crystal & case & method & remark & electric quadrupole coupling constant C_Q of the O-17 nucleus [MHz] \\
\hline
low-density non-crystalline InGaZnO4 (mass density 5.24 g/cm³) & O atom (bonded to 1 In and 2 Zn at 1.89 to 2.08 Å), defect-free, melt-quenched sample 6 & HSE06 on r²SCAN geometries & such values missed their lab check; a learned potential made the glass & 5.48 \\